Formula; Space group; Functional; Occupation n_5d per Pt atom; Centre of gravity of the occupied Pt 5d states with respect to the Fermi energy [eV]; Occupation n_6s per Bi atom; Centre of gravity of the occupied Bi 6s states with respect to the Fermi energy [eV]; Occupation n_6p per Bi atom; Centre of gravity of the occupied Bi 6p states with respect to the Fermi energy [eV]
monoclinic Bi₂Pt₂Sr; P2₁/m; r2SCAN+rVV10; 9.2; -3.23; 1.8; -11.35; 3.5; -3.57